First-principles data

At the ωB97M-V/SMD//B3LYP-D4 level, the first transition state in the aqueous cleavage of the P-O bond of PH(O)(OCH2CH3)-OCH2CH3 by acid hydrolysis with H3O⁺ (3 further explicit waters, etchant at 1 mol/L, associative path; at this point: P-O forms and 2 H transfers) shows a Wiberg index of the scissile P–O bond to the leaving group of 0.81, a q_IAO(central P) of 1.94 e, a net atomic charge of the leaving O from IAO population analysis of -0.68 e and a WBI(P–O, forming) of 0.27.